Computed values

Mg at the Σ9 (111)/(-1-15)[1-10] asymmetric tilt grain boundary in fcc Cu, one solute atom per 1.00 nm² by DFT (r2SCAN) (remark: only its sign was checked against measurements) → Rice-Wang change in the work of separation per solute atom (negative if embrittling) (solute left where the cleavage finds it) -0.13 eV, change in the work of separation per area (solute left where the cleavage finds it) -0.02 J/m²
H at the Σ19 (116)[1-10] symmetric tilt grain boundary in bcc Mo, one solute atom per 0.61 nm² by DFT (PBEsol) (remark: only its sign in r2SCAN was checked against measurements) → Rice-Wang change in the work of separation per solute atom (negative if embrittling) (solute left where the cleavage finds it) -0.28 eV